[Cu(C2H3N3)(H2O)2]⁺ cation in water, distorted T-shaped, singlet, ligand bound by 1 ring N, protonated at ring N; ligand, in any protonation state: 1,2,4-triazole by ωB97M-V/SMD//B3LYP-D4 with no outer waters => WBI(Cu–N_ring) 0.26, lowest Cu–H2O bond order (Wiberg) 0.06, largest Cu–O(water) Wiberg bond index 0.16
[Cu(C5H5N)(H2O)2]⁺ cation in water, distorted T-shaped, singlet, ligand bound by 1 ring N; ligand, in any protonation state: pyridine by ωB97M-V/SMD//B3LYP-D4 with no outer waters => WBI(Cu–N_ring) 0.26, lowest Cu–H2O bond order (Wiberg) 0.07, largest Cu–O(water) Wiberg bond index 0.16
[Cu(C3H4N2)(OH)](aq), linear, singlet, ligand bound by 1 ring N, protonated at ring N; ligand, in any protonation state: imidazole by ωB97M-V/SMD//B3LYP-D4 with no outer waters => WBI(Cu–N_ring) 0.28, WBI(Cu–OH) 0.30
[Cu(C2H4N4)(OH)](aq), linear, singlet, ligand bound by 1 ring N, protonated at ring N; ligand, in any protonation state: 3-amino-1,2,4-triazole by ωB97M-V/SMD//B3LYP-D4 with no outer waters => WBI(Cu–N_ring) 0.28, WBI(Cu–OH) 0.30
aqueous [Cu(C3H4N2)2]⁺, linear, singlet, ligand bound by 2 ring N, protonated at ring N ×2; ligand, in any protonation state: imidazole by ωB97M-V/SMD//B3LYP-D4 with no outer waters => WBI(Cu–N_ring) 0.28
[Cu(C2H2N3)2]⁻ dissolved in water, linear, singlet, ligand bound by 2 ring N; ligand, in any protonation state: 1,2,4-triazole by ωB97M-V/SMD//B3LYP-D4 with no outer waters => WBI(Cu–N_ring) 0.29